[DFT-PBE] HoN (space group Fm-3m) (remark: not the ground state): electronic density of states near the Fermi level (within about 0.4 eV) = 4.205 states/eV per atom, spin polarization around the Fermi energy = -98.73 %, highest spin moment of any atom = 3.876 μ_B [observed: ordered moment 8.9 μB (rock salt, for Ho)]
[DFT (r2SCAN)] Ti3VSi2C2 (space group P3m1), neutral C vacancy (next to 6 Ti), 32-atom cell: electronic density of states near the Fermi level (within about 0.4 eV) = 0.528 states/eV per atom
[DFT-PBEsol] ordered LiAg2Sn0.5Ge0.5 (space group R-3m): electronic density of states near the Fermi level (within about 0.4 eV) = 0.250 states/eV per atom
[DFT (LDA)] NbMoS2Se2 (space group P-6m2) (remark: doubtful): electronic density of states near the Fermi level (within about 0.4 eV) = 0.404 states/eV per atom
[WC] GeSSe (space group P-3m1), Hf_Ge (next to 6 S), on 1 of 8 sublattice sites: electronic density of states near the Fermi level (within about 0.4 eV) = 0.226 states/eV per atom
[DFT-PBE] PbGeSi6C6Sn2 (space group Pm): electronic density of states near the Fermi level (within about 0.4 eV) = 0.161 states/eV per atom
[DFT-PBEsol] PbCdTe2 (space group R-3m), V_Cd⁰, calculated in a cell of 28 atoms (remark: doubtful): electronic density of states near the Fermi level (within about 0.4 eV) = 0.312 states/eV per atom
[TPSS] YRuBi (space group F-43m), V_Bi⁰, calculated in a cell of 24 atoms: electronic density of states near the Fermi level (within about 0.4 eV) = 0.992 states/eV per atom